Simulation summary

Task: estimate the r2SCAN result for a neutral vacancy on the Ga sublattice (5-fold site) in Al4Ga3CuCa2 [P-4m2, no. 115] (relative to the pure elements, supercell of 30 atoms).
Answer: defect formation enthalpy ΔHf 1.72 eV

Task: estimate the r2SCAN result for a neutral Ni vacancy (site 2 of 3) in Ba6Ni5O15 [R32] (26-atom cell, from the pure elements).
Answer: defect formation enthalpy ΔHf 4.20 eV